Simulation summary

hafnium zirconium carbide HfZr₃C₄ (Cmmm); DFT-PBE; calculated energy gap 0.00 eV
indium metaphosphate (InP₃O₉) (Cc); DFT (LDA); calculated energy gap 4.25 eV [lab value: InP3O9 (phase not stated): band gap = 5.6 eV]
Be₄Mg₂P₃N (010) surface (Cm), thickness t = 3.5 Å; HSE06@PBE; calculated energy gap 3.17 eV
potassium iron sulfide KFe₂S₃ (Cmcm); DFT (r2SCAN) (remark: doubtful); calculated energy gap 0.00 eV
SiSn (P63mc), (11-20) surface, 8.5 Å film, hydrogen-capped; DFT (r2SCAN); calculated energy gap 1.76 eV
beryllium chloride (BeCl₂) (P-3m1), free-standing 2D crystal, 3-layer; HSE06@PBE; calculated energy gap 7.24 eV
thortveitite-type cadmium pyroarsenate (110) surface, thickness t = 16.4 Å; DFT (LDA); calculated energy gap 1.71 eV
Al2CTe (R3m), (11-20) surface, 5.4 Å film; DFT-PBE; calculated energy gap 0.19 eV
zinc-blende aluminium phosphide; HSE06@PBE; calculated energy gap 2.31 eV [lab value: band gap = 2.45 eV (300 K, indirect)]
L10 FeNi (101) surface, thickness t = 12.1 Å; RPBE; calculated energy gap 0.00 eV
CdBeSeTe (P3m1); PBE+D3(BJ); calculated energy gap 1.38 eV
MgV2O6 (C2/m); DFT (LDA); calculated energy gap 2.47 eV